First-principles data

## CsRb₂Au₃Sb₂ in R3̄m, #166
DFT (PBEsol) results
formation energy: -0.43 eV atom⁻¹

## B₃N₂P in I4̄m2, #119
DFT (PBEsol) results
remark: doubtful
mh* (harmonic average over directions): 0.271 m_0

## TiIrZnAl in F4̄3m, #216
DFT (PBEsol) results
lowest optical phonon frequency at Γ (imaginary shown as negative): 123.6 1/cm
lattice thermal conductivity at room temperature, averaged over x, y and z: 7.359 W/(m·K)
direction-averaged lattice contribution to the thermal conductivity at room temperature with every element isotopically pure: 7.522 W/(m·K)

## ZnIn₂SnO₆ in R3, #146, +2.4% strain applied along the [0001] axis
DFT (PBEsol) results
strain energy: 3.403 meV per atom
longitudinal stress in uniaxial tension (+) or compression (−): 3.800 GPa

## Rb3KI8 in Cm
HSE06 hybrid DFT results
remark: doubtful: it includes the strain energy of another functional's geometry
formation energy: -1.17 eV atom⁻¹

## FeCu₂Sn₄ in I4/mmm, #139
r2SCAN+rVV10 results
formation energy: 0.32 eV atom⁻¹

## YTlSTe in R3m, #160
DFT-LDA results
lowest optical phonon frequency at Γ (imaginary shown as negative): 52.06 1/cm

## barium aluminum tantalate in Fm3̄m, #225
r2SCAN+D3(BJ)-ATM results
remark: without LO-TO splitting
highest optical phonon frequency at Γ: 787 1/cm